DFT results

r2SCAN meta-GGA run on SrLa2FeO5 (#140) finished: net magnetic moment μ = 0.44 μB per atom
r2SCAN meta-GGA run on fcc NpH2, ε_biax = +2.4% in the (001) plane (remark: not the ground state) finished: net magnetic moment μ = 1.25 μB per atom
HSEsol run on CoMnVS4 (#8), UUD spin structure finished: net magnetic moment μ = 0.11 μB per atom
rVV10 run on NbReS3Se (P3m1) finished: net magnetic moment μ = 0.12 μB per atom
GGA-PBEsol run on WCo4Rh4 (#8), ε_biax = +2% in the (100) plane finished: net magnetic moment μ = 0.67 μB per atom
HSE06 hybrid DFT run on V2MoS6 (#2), fixed V2MoSe6 cell finished: net magnetic moment μ = 0.22 μB per atom
SOGGA run on CrMnSe4 (#12) finished: net magnetic moment μ = 0.87 μB per atom
optPBE-vdW run on Sr2CuFeO3Se (P4/nmm), on the lattice of Ca2CuFeO3Se finished: net magnetic moment μ = 0.51 μB per atom
HSEsol run on OsCl4 (#65) finished: net magnetic moment μ = 0.00 μB per atom
r2SCAN meta-GGA run on Ni7Cd (#225), fixed Ni7Zn cell (remark: doubtful) finished: net magnetic moment μ = 0.51 μB per atom
r2SCAN meta-GGA run on Fe3Pd2Ni (#74) finished: net magnetic moment μ = 1.75 μB per atom
optB86b-vdW run on Ru3Ir2Co2 (#166) finished: net magnetic moment μ = 0.42 μB per atom
r2SCAN+D3(BJ) run on ZrV2SnSe8 (#164), ferromagnetic finished: net magnetic moment μ = 0.18 μB per atom
rVV10 run on FeGe2 (#140) finished: net magnetic moment μ = 0.39 μB per atom
r2SCAN meta-GGA run on MnTiSb2 (P-3m1), spins 120° spiral finished: net magnetic moment μ = 0.00 μB per atom
vdW-DF2 run on FeCo3Ge (Cmcm) finished: net magnetic moment μ = 1.29 μB per atom